formula; space group; functional; calculated band-gap energy [eV]
AlPS4 (aluminium thiophosphate); P-42c, tetragonal; GW (G0W0 from PBE); 4.0
LiAsO2 (lithium metaarsenite); R-3m, rhombohedral; PBE0@PBE; 2.7